Computed values

DFT (r2SCAN) predicts that the Sc$_{6}$MnAs$_{2}$(10$\bar{1}$0) surface (P$\bar{6}$2m) (6.2 Å film) has a ⟨d$_{NN}$⟩ of 2.680 Å, a slab thickness between the outermost nuclei of 4.674 Å and a separation of the closest pair of atoms of 2.580 Å. BLYP gives P substituting for V (site 1 of 3) in V5S8 (C2/m) (20% P) an electronic density of states near the Fermi level (within about 0.4 eV) of 0.630 states/eV per atom, a spin polarisation of the electronic states near the Fermi level of 28.75 %, a total spin moment per cell of 5.926 μB and a largest local spin magnetic moment μ$_{spin}$ of 1.287 μB.